Calculated properties

| Crystal | Space group | Case | Theory | Harmonic average of the effective mass of holes over crystal directions [m_e] |
|---|---|---|---|---|
| CaLiP | P-62m | ε_biax = +2% in the (0001) plane, all other strains zero | DFT-LDA | 0.313 |